{"compound": "tetragonal Nb2CoB2", "space_group": "P4/mbm, tetragonal", "method": "DFT-r2SCAN", "heat of formation [eV/atom]": -0.66}
{"compound": "Zr2BeB3", "space_group": "P6/mmm", "method": "DFT-r2SCAN", "heat of formation [eV/atom]": -0.87}
{"compound": "tetragonal Mn3Fe2CoNi3", "space_group": "P4mm, tetragonal", "method": "DFT-r2SCAN", "heat of formation [eV/atom]": -0.21}
{"compound": "hexagonal Hf2WC3", "space_group": "P63/mmc, hexagonal", "method": "DFT-r2SCAN", "heat of formation [eV/atom]": -0.77}
{"compound": "tetragonal LaYScAlO6", "space_group": "P42, tetragonal", "method": "DFT-r2SCAN", "heat of formation [eV/atom]": -3.70}
{"compound": "Ti5CuSn3", "space_group": "P63/mcm", "method": "r²SCAN+rVV10", "heat of formation [eV/atom]": -0.41}
{"compound": "rhombohedral Ca3MgHf3ZrO12", "space_group": "R3, rhombohedral", "method": "DFT-r2SCAN", "heat of formation [eV/atom]": -3.55}
{"compound": "rhombohedral LuBN2", "space_group": "R-3c, rhombohedral", "method": "DFT-r2SCAN", "heat of formation [eV/atom]": -1.64}
{"compound": "rhombohedral Na3CuTa4O12", "space_group": "R3, rhombohedral", "method": "DFT-r2SCAN", "heat of formation [eV/atom]": -2.72}
{"compound": "tetragonal Be5Zn7P8", "space_group": "P-4m2, tetragonal", "method": "DFT-r2SCAN", "heat of formation [eV/atom]": -0.27}
{"compound": "NaYC3", "space_group": "Pmmn", "method": "DFT-r2SCAN", "heat of formation [eV/atom]": -0.10}
{"compound": "Ti2TaGeC2", "space_group": "P63/mmc", "method": "DFT-r2SCAN", "heat of formation [eV/atom]": -0.89}
{"compound": "rhombohedral MgNb2N2", "space_group": "R-3m, rhombohedral", "system": "no spin", "method": "vdW-DF-cx", "heat of formation [eV/atom]": -0.98}
{"compound": "B13CN", "space_group": "P21/m", "method": "r²SCAN+rVV10", "heat of formation [eV/atom]": -0.28}
{"compound": "hexagonal TlGaO3", "space_group": "P63/mmc, hexagonal", "method": "r²SCAN+rVV10", "heat of formation [eV/atom]": -1.47}
{"compound": "Ta6Ni7", "space_group": "R-3m", "method": "DFT-r2SCAN", "heat of formation [eV/atom]": -0.26}
{"compound": "orthorhombic V2B3", "space_group": "Cmcm, orthorhombic", "lab value": "formation enthalpy = -345.18 kJ/mol (298 K)", "method": "DFT-r2SCAN", "heat of formation [eV/atom]": -0.85}
{"compound": "orthorhombic Ta3MoCo2B4", "space_group": "Pmm2, orthorhombic", "method": "DFT-r2SCAN", "heat of formation [eV/atom]": -0.65}
{"compound": "tetragonal CaCdZrTiO6", "space_group": "P42, tetragonal", "method": "DFT-r2SCAN", "heat of formation [eV/atom]": -3.06}
{"compound": "hexagonal NaBeAs", "space_group": "P63/mmc, hexagonal", "method": "DFT-r2SCAN", "heat of formation [eV/atom]": -0.53}
{"compound": "Ti4Ni2O", "space_group": "Fd-3m", "method": "DFT-r2SCAN", "heat of formation [eV/atom]": -1.15}
{"compound": "ZnSc4N3", "space_group": "P63/mmc", "method": "DFT-r2SCAN", "heat of formation [eV/atom]": -1.67}
{"compound": "In3ClF2", "space_group": "P21/m", "method": "r²SCAN+rVV10", "heat of formation [eV/atom]": -1.57}
{"compound": "In2TeO6", "space_group": "P321", "method": "DFT-r2SCAN", "heat of formation [eV/atom]": -1.58}